Simulation summary

[rMS-RPBEl] Si4GeC3 in P-43m, +0.8% biaxial strain in the (001) plane: density of states within about 0.2 eV of the Fermi level = 0.135 states/eV per atom, energy relative to the unstrained cell = 1.395 meV/atom, mean in-plane stress, positive in tension = 2.306 GPa
[DFT-r2SCAN] Pb6Se5Te in #12: volume = 30.4 Å³/atom
[DFT-PBEsol] In2AgZn in #6: mean distance from the In site to its 13 nearest neighbours = 3.216 Å
[SCAN] AlGeTe2 in #166, with the lattice vectors of InGeTe2: density of states within about 0.2 eV of the Fermi level = 0.387 states/eV per atom, mean Fermi velocity = 7.567 10⁵ m/s
[PET-MAD-S 1.6 (machine-learned potential)] La2W4SiGe3C2 in #107, -1.6% uniaxial strain parallel to [110]: volume = 16.5 Å³/atom
[DFT-r2SCAN] CsTaOCl4 in C2 (remark: doubtful: two programs disagree under PBEsol): lattice constant a = 12.62 Å
[DFT-HSE06] GaAlB2P4 in #38, -3% (001) biaxial strain, out-of-plane dimension fixed: calculated band gap = 1.00 eV
[MACE-MPA-0 (machine-learned potential)] PdNi2InSb in #156: shear modulus (Hill average) = 40.98 GPa, Young's modulus (Hill average) = 109.4 GPa, elastic constant C11 = 173.0 GPa, elastic constant C12 = 114.2 GPa, elastic constant C13 = 61.49 GPa, elastic constant C33 = 180.8 GPa